1. AlGa2P3 (P3m1, trigonal), +1% biaxial strain in the (0001) plane: DFT (r2SCAN) E(ε) − E(0) 2.459 meV per atom, avg. in-plane stress (+ = tension) 1.997 GPa
2. SrAg6F8 (R-3), +1.5% uniaxial strain along [1-100]: PET-MAD-S 1.6 (machine-learned potential) E(ε) − E(0) 0.076 meV per atom, stress along the uniaxial loading direction (positive for tension) 0.095 GPa
3. BeO (P4_2/mnm, tetragonal), +4.5% biaxial strain in the (110) plane: r2SCAN+D3(BJ) E(ε) − E(0) 42.01 meV per atom, avg. in-plane stress (+ = tension) 19.98 GPa
4. Sn2Ge2SSe3 (Pm, monoclinic), +3% biaxial strain in the (001) plane: rVV10 E(ε) − E(0) 10.12 meV per atom, avg. in-plane stress (+ = tension) 1.899 GPa
5. L10 CuAu (P4/mmm, tetragonal), -1% uniaxial strain along [110]: PET-OMat-S (machine-learned potential) E(ε) − E(0) 0.259 meV per atom, stress along the uniaxial loading direction (positive for tension) -0.565 GPa
6. GaAl3As3Sb (P3m1), +2.4% biaxial strain in the (0001) plane, other dimensions held: DFT (PBEsol) E(ε) − E(0) 13.18 meV per atom, avg. in-plane stress (+ = tension) 3.418 GPa
7. MgZnSSe (R3m), +3% biaxial strain in the (10-10) plane, other dimensions held: DFT-LDA E(ε) − E(0) 17.11 meV per atom, avg. in-plane stress (+ = tension) 3.891 GPa
8. Sn2GeSi5 (P-42m), +3% uniaxial strain along [110]: PET-MAD-S 1.6 (machine-learned potential) E(ε) − E(0) 6.531 meV per atom, stress along the uniaxial loading direction (positive for tension) 2.987 GPa
9. ScLiC (F-43m, cubic), -1% uniaxial strain along [111]: DFT (PBEsol) E(ε) − E(0) 0.531 meV per atom, stress along the uniaxial loading direction (positive for tension) -1.259 GPa
10. Sc2GaN3 (Immm), +1.2% biaxial strain in the (001) plane: CHGNet 0.3.0 (machine-learned potential) E(ε) − E(0) 2.531 meV per atom, avg. in-plane stress (+ = tension) 3.164 GPa
11. W (Pm-3n), +0.75% biaxial strain in the (001) plane: GFN1-xTB (tight binding) E(ε) − E(0) 4.330 meV per atom, avg. in-plane stress (+ = tension) 4.906 GPa
12. ScK3Cl6 (R-3, rhombohedral), +0.8% uniaxial strain along [0001]: DFT (r2SCAN) E(ε) − E(0) 0.106 meV per atom, stress along the uniaxial loading direction (positive for tension) 0.140 GPa
13. AlIn3P2As2 (P3m1, trigonal), -3% uniaxial strain along [1-100]: CHGNet 0.3.0 (machine-learned potential) E(ε) − E(0) 1.659 meV per atom, stress along the uniaxial loading direction (positive for tension) -0.761 GPa
14. Y6C3Se2S (C2/m, monoclinic), +1.5% biaxial strain in the (001) plane, other dimensions held: r2SCAN+D3(BJ)-ATM E(ε) − E(0) 7.112 meV per atom, avg. in-plane stress (+ = tension) 3.766 GPa
15. HfSeH2 (R3m, rhombohedral), -2.25% biaxial strain in the (0001) plane: vdW-DF3-opt1 E(ε) − E(0) 12.22 meV per atom, avg. in-plane stress (+ = tension) -7.426 GPa
16. BaZrF6 (Cmme), +1.5% biaxial strain in the (001) plane: DFT (r2SCAN) E(ε) − E(0) 2.737 meV per atom, avg. in-plane stress (+ = tension) 1.951 GPa
17. Zn3MgSe3Te (Amm2, orthorhombic), +1.5% biaxial strain in the (001) plane: DFT (PBEsol) E(ε) − E(0) 2.137 meV per atom, avg. in-plane stress (+ = tension) 0.911 GPa
18. InGaP2 (P3m1), -2.25% uniaxial strain along [1-100]: DFT (PBEsol) E(ε) − E(0) 3.980 meV per atom, stress along the uniaxial loading direction (positive for tension) -2.365 GPa
19. Zn4Cd2S3Se3 (P3m1, trigonal), +1% biaxial strain in the (10-10) plane, other dimensions held: DFT-LDA E(ε) − E(0) 1.902 meV per atom, avg. in-plane stress (+ = tension) 1.590 GPa
20. ZnCdTe2 (Pmc2_1, orthorhombic), +3% shear strain between [100] and [001]: PET-MAD-S 1.6 (machine-learned potential) E(ε) − E(0) 1.201 meV per atom, τ_shear 0.411 GPa
21. ZnMgSi2Sb3P (P1, triclinic), +1.6% uniaxial strain along [001], other dimensions held: DFT (r2SCAN) E(ε) − E(0) 2.274 meV per atom, stress along the uniaxial loading direction (positive for tension) 1.705 GPa
22. AlBP2 (P3m1, trigonal), +1.5% uniaxial strain along [1-100]: MS1 E(ε) − E(0) 2.110 meV per atom, stress along the uniaxial loading direction (positive for tension) 2.836 GPa
23. TiGeO4 (Cmmm), +1.5% uniaxial strain along [001]: rMS-RPBEl E(ε) − E(0) 2.192 meV per atom, stress along the uniaxial loading direction (positive for tension) 5.202 GPa
24. FeGe2 (I4/mcm), -2.4% uniaxial strain along [001]: PET-OMat-S (machine-learned potential) E(ε) − E(0) 6.563 meV per atom, stress along the uniaxial loading direction (positive for tension) -5.943 GPa